r2SCAN run on Hf2Ga2Al (Fdd2) finished: Drude plasma energy ħΩ_p = 3.59 eV, √⟨v_F²⟩ = 4.24 ×10⁵ m/s, bulk resistivity × electron mean free path = 17.5 ×10⁻¹⁶ Ω m², minimum plasma energy ħω_p = 2.91 eV, maximum Drude plasma frequency = 4.13 eV, ρ × λ (best axis) = 14.1 ×10⁻¹⁶ Ω m²
r2SCAN run on CaPtN (P4₂/mmc, #131) finished: Drude plasma energy ħΩ_p = 4.96 eV, √⟨v_F²⟩ = 7.35 ×10⁵ m/s, bulk resistivity × electron mean free path = 14.9 ×10⁻¹⁶ Ω m², minimum plasma energy ħω_p = 0.95 eV, maximum Drude plasma frequency = 6.04 eV, ρ × λ (best axis) = 10.1 ×10⁻¹⁶ Ω m²